| compound | space group | method | electrons per atom (filled shells, In 5p) | band centre from the Fermi level (filled shells, In 5p) [eV] |
|---|---|---|---|---|
| Ag8AuIn2 | C2/m | r2SCAN | 2.5 | -3.44 |